First-principles data

Crystal	Symmetry	Case	Theory	Remark	Result
SnPd<sub>6</sub>La<sub>2</sub>Ge	C2/m	-	PET-MAD-S 1.6 (machine-learned potential)	-	speed of sound (shear waves, polycrystal) 1.750 km s⁻¹; Debye temperature from elastic wave velocities 213.0 K
AgLuCs<sub>2</sub>Cl<sub>6</sub>	Fm-3m	neutral vacant cesium site (Va<sub>Cs</sub>), 40-atom supercell, referenced to the pure elements	PBEsol+D3(BJ)	doubtful: it includes the strain energy of another functional's geometry	defect formation enthalpy ΔH<sub>f</sub> 5.32 eV
GaIn<sub>6</sub>Ca	P4/mmm	neutral vacant gallium site (Va<sub>Ga</sub>), 32-atom supercell, referenced to the pure elements	HSE06	doubtful: it includes the strain energy of another functional's geometry	defect formation enthalpy ΔH<sub>f</sub> 0.22 eV
Al<sub>2</sub>Nb<sub>2</sub>Ti<sub>3</sub>	R-3m	(0001) face, 13.3 Å slab	r²SCAN+rVV10	-	density of electronic states g(E) within roughly 0.2 eV on either side of the Fermi level 1.097 states/eV per atom
In<sub>4</sub>CdMgO<sub>8</sub>	C2/m	neutral vacant oxygen site (Va<sub>O</sub>) (next to 1 Cd, 2 In and 1 Mg), 28-atom supercell, referenced to the pure elements	r2SCAN	-	defect formation enthalpy ΔH<sub>f</sub> 3.66 eV
Cu<sub>2</sub>NiCo<sub>4</sub>	R-3m	(11-20) face, 6.2 Å slab	mTASK	-	E<sub>vac</sub> − E<sub>F</sub> 3.80 eV
Sr<sub>2</sub>Sb	I4/mmm	lead substitutional on antimony (Pb<sub>Sb</sub>), substitution level 1/10	HSE06+SOC	-	calculated largest eigenvalue gap in the neighborhood of the Fermi level 0.284 eV; M<sub>tot</sub> per cell 0.999 Bohr magnetons; maximum local spin moment 0.044 Bohr magnetons
GaZn<sub>2</sub>AgS<sub>4</sub>	I-42m	(100) face, 11.0 Å slab	HISS	-	calculated VBM–CBM gap 2.90 eV